Simulation summary

Bi2ZnPdO6 (#146)
functional: DFT-r2SCAN
electron Frohlich coupling: 1.39
electron polaron binding: 59 meV
electron polaron mass: 0.86 m_e
hole Frohlich coupling: 2.44
hole polaron binding: 105 meV
hole polaron mass: 3.2 m_e

SrBiO2I (#63)
functional: DFT-r2SCAN
electron Frohlich coupling: 2.66
electron polaron binding: 90 meV
hole Frohlich coupling: 4.55
hole polaron binding: 165 meV
mean longitudinal polar phonon: 34 meV